| formula | system | method | remark | IR intensity per cell from the dynamic dipole normal to the surface [km/mol] |
|---|---|---|---|---|
| α-cristobalite SiO2(101) slab bearing 4.9 single silanols (≡Si-OH) per square nanometer of surface | band of the symmetric B-Cl stretch of Cl bonded to B (mixed with the skeletal bend at B bonded to two Cl and O; motion of the slab's own bonds; one mode per cell) at the reacting site after the step O-H* + BCl3 → O-BCl2* + HCl, 1.6 nm² cell | GGA-PBEsol | not checked against measurements; the product may have lower forms; less sure, as it couples to atoms that were held | 21 |